Calculated properties

Formula & Space group & System & Theory & Remark & Ionization potential (IP) [eV] \\
\hline
MoSTe & Cm & sheet, 1 layer & DFT (PBE) & doubtful & 4.85 \\
In$_2$NAs & P3m1 & (11$\bar{2}$0) facet, film thickness 3.9 Å & AM05 & - & 4.96 \\